crystal  symmetry  case  method  remark  result  experiment
ScGeSbTe4  R3m  -  MS2  -  density of states within about 0.2 eV of the Fermi level 0.096 states/eV per atom  -
ordered ZnSe0.2Te0.8  Imm2, No. 44  -  PBEsol+D3(BJ)  -  mean electron mass 0.09 electron masses  -
Na2ZnO2  Ibam, No. 72  -  r²SCAN  -  mean electron mass 0.33 electron masses  -
Tl4InBr3I2  C2/m, No. 12  -  rev-vdW-DF2  -  volume 39.5 Å³ per atom  -
Ni3SnN  Pm-3m, No. 221  ε_biax = +3% in the (111) plane  HSE06  -  density of states within about 0.2 eV of the Fermi level 0.388 states/eV per atom; energy relative to the unstrained cell 10.77 meV/atom; mean in-plane stress, positive in tension 5.106 GPa  -
HfSn3SSe7  P3m1, No. 156  ε_biax = -2.4% in the (0001) plane  HSE06+D3(BJ)  -  computed band gap 0.76 eV  -
Ni2Ge  P6_3/mmc, No. 194  ε_biax = -1% in the (0001) plane  PET-OMat-S (machine-learned potential)  without LO-TO splitting  top optical phonon 308 cm⁻¹  -
Heusler ScPd2In  -  in the TiPd2In lattice  optB88-vdW  -  density of states within about 0.2 eV of the Fermi level 0.495 states/eV per atom; mean Fermi velocity 6.408 10⁵ m/s  -
Y2Rh3Al  R-3m  -  PBEsol  -  elastic constant C33 247.0 GPa; elastic constant C44 30.79 GPa; Drude plasma energy (mean over directions) 4.060 eV; Drude plasma energy (in the basal plane) 3.332 eV; Drude plasma energy (along c) 5.220 eV; resistivity times mean free path, ρλ (mean over directions) 15.92 10⁻¹⁶ Ω m²  -
chalcopyrite ZnSiAs2  I-42d, No. 122  at p = 6 GPa  GLLB-SC  -  computed smallest direct gap 1.716 eV  ZnSiAs2 (chalcopyrite, I-42d) at ambient pressure: smallest direct gap 2.12 eV (300 K, A transition, pseudodirect material)
TaTiC  Cm, No. 8  in the TaVC lattice  r²SCAN  -  electron-phonon coupling constant λ 0.593; electrons' mean free path at 300 K 2.466 nm  -
ordered Hf0.75Zr0.25  Pmm2, No. 25  in the Sc3Zr lattice  TPSS  -  density of states within about 0.2 eV of the Fermi level 0.872 states/eV per atom; mean Fermi velocity 3.378 10⁵ m/s  -